DFT results

undercoordinated C site (one dangling bond, three bonds to Si) occupied by Sb instead of C near the interface of SiO2 on {0001}-oriented 4H-SiC, 1.0 Å into the 4H-SiC from its (000-1) carbon-face interface with SiO2 (interface 2) | TASK (remark: one site in one model; shallow levels aren't counted; its depth differs with its charge) | lowest-formation-energy charge state with the Fermi level at the valence band edge of 4H-SiC: 1 e | stable charge state at the CBM of 4H-SiC: 0.00 e